We ran r2SCAN meta-GGA on the Hf₂Co₄Ga₃(010) surface (space group No. 12) (8.6 Å slab) and found that its calculated Eg is 0.00 eV.

We ran DFT (PBEsol) on MgY₂Ag₅ (space group No. 139) and found that its a is 4.920 Å and its lattice parameter c is 13.30 Å.

We ran vdW-DF on the NbMnRuIr(110) surface (space group No. 216) (6.5 Å slab) and found that its density of states within about 0.2 eV of the Fermi energy is 0.770 states/eV per atom, its DOS spin polarization near EF is 26.23 % and its largest on-site spin moment is 3.803 μB.

We ran vdW-DF3-opt1 on a Ca atom occupying a Pd lattice site (site 2 of 2) in TiAl3-type TaPd₃ (on 1 of 27 sublattice sites) (remark: doubtful: it includes the strain energy of another functional's geometry) and found that its ΔE_sub is 2.20 eV.

We ran HSEsol on the (100) surface of NbCoP (space group Pnma) (9.1 Å film) (remark: doubtful: it includes the strain energy of another functional's geometry) and found that its surface energy σ is 3.15 J/m^2.

We ran r2SCAN meta-GGA on NbRhAu (space group No. 107) and found that its formation energy is -0.36 eV atom⁻¹.

We ran r2SCAN meta-GGA on a Sn atom occupying a Nb lattice site in bismuth niobate (space group No. 15) (on 1 of 4 sublattice sites) and found that its a is 7.165 Å, its unit-cell edge length b is 11.23 Å, its lattice parameter c is 5.117 Å, its mean dopant-site bond length (CN = 4) is 2.027 Å and its change in average atomic volume is -0.307 %.

When the Ra₂TeH₂(101) surface (space group No. 139) (4.2 Å slab) is calculated with TASK, the ionization potential (IP) is 2.98 eV.

When a neutral Sn vacancy in La₂Y₂Sn₂O (space group No. 139) (35-atom cell, μi = μi(pure element)) is calculated with SevenNet-l3i5 (machine-learned potential), the defect formation energy is 2.30 eV.

We ran r2SCAN meta-GGA on the CrRh₂(101̄0) surface (space group No. 189) (12.2 Å slab) (remark: doubtful) and found that its net magnetic moment μ is 0.66 μB per atom.

When the InAl₂As₂Sb(100) surface (space group No. 119) (10.6 Å slab) is calculated with HSE06 hybrid DFT, the calculated min. direct gap is 1.691 eV.

When neutral H in an interstitial position in MgZn₆O₇ (space group No. 146) (28-atom cell, μi = μi(pure element)) is calculated with MACE-MPA-0+D3(BJ) (machine-learned potential), the defect formation energy is 0.85 eV.

When a Sb atom occupying a P lattice site in LiAuP₂ (space group No. 12) (8.33% Sb doping) is calculated with AM05, the calculated gap between the highest occupied and lowest unoccupied levels is 0.195 eV.

When a neutral Cd vacancy (site 1 of 4) in Cd₇S₅Se₂ (space group No. 119) (28 atoms per supercell) is calculated with r2SCAN meta-GGA, the calculated maximum gap around the Fermi energy is 1.085 eV and the calculated gap between the highest occupied and lowest unoccupied levels is 0.000 eV.

We ran r2SCAN+D4 on a neutral Te vacancy (site 2 of 2) in MgGa₂Se₂Te₂ (space group No. 1) (35-atom cell, μi = μi(pure element)) (remark: doubtful: it includes the strain energy of another functional's geometry) and found that its defect formation energy is 2.52 eV.

We ran r2SCAN meta-GGA on the (100) surface of La2SbTe3 (space group P4/nmm) (4.4 Å film) and found that its calculated Eg is 0.00 eV.

When PtCu₂ (space group No. 141) is calculated with optB88-vdW, the density of states within about 0.4 eV of the Fermi energy is 0.506 states/eV per atom.

When CoCu₇ (space group No. 123) is calculated with DFT (PBEsol), the a is 3.562 Å and the lattice parameter c is 7.071 Å.

We ran r2SCAN meta-GGA on a neutral Zr vacancy (site 4 of 4) in HfZr₄Nb₂N₇ (space group No. 8) (42 atoms per supercell) and found that its average outward displacement of the defect's nearest neighbors is 0.070 Å and its maximum atomic displacement in the host lattice is 0.087 Å.

When AsPN₂F₄ (space group No. 8) is calculated with HSE06+BSE, the exciton binding energy (lowest direct state) is 2.175 eV, the lowest optically allowed excitonic transition energy is 4.421 eV and the index of refraction at 589 nm (excitons included) is 1.682.

When the (100) surface of TiTaCu (space group P4/nmm) (8.0 Å film) is calculated with HSEsol, the WF is 3.63 eV.

When the (10-10) surface of Sc3PtZn3Si2 (space group P-62m) (5.6 Å film) is calculated with HSE06 hybrid DFT, the calculated Eg is 0.00 eV.

When the LaYAgAl(110) surface (space group No. 216) (5.2 Å slab) is calculated with DFT (PBEsol), the surface energy σ is 0.98 J/m^2.

We ran BLYP on the plutonium monoantimonide(110) surface (space group No. 225) (10.9 Å slab) and found that its WF is 3.35 eV.